Computed values

Calculations on the reaction Si-CH3 + HF → Si-F + CH4 of one molecule with one Si-CH3 bond in amorphous SiCN:H with a hydrogen content of 39 at.% (simulation cell Si₃₆N₂₂C₂₈H₅₄) (attack on Si bonded to 2 N and 2 C, cleaving one 1.87 Å bond to C that carries 3 H and 1 Si, at 110°, 111° and 113° to that bond, site chosen for low TS energy) with PBE0-D3(BJ) on r²SCAN+rVV10 geometries (remark: the same calculation in r2SCAN+rVV10 missed its lab check on reaction energies; the glass is a bond-switching model) yield a reaction energy (from the free gas and the empty glass, with the by-product removed to the gas, negative if favourable) of -1.49 eV.

Calculations on the reaction H* + H* → H2(g) (recombinative desorption) at the two atoms of one dimer (Si-H and Si-H) on otherwise uncovered silicon (001) surface with 2×1 periodicity (2.36 nm² supercell) with HSE06-D3(BJ)//r²SCAN+rVV10 (remark: not checked against measurements) yield a reaction energy (to the separated products) of 2.04 eV, a reaction energy (to the adsorbed products, before desorption) of 1.94 eV and a desorption energy of the gaseous product of 0.10 eV.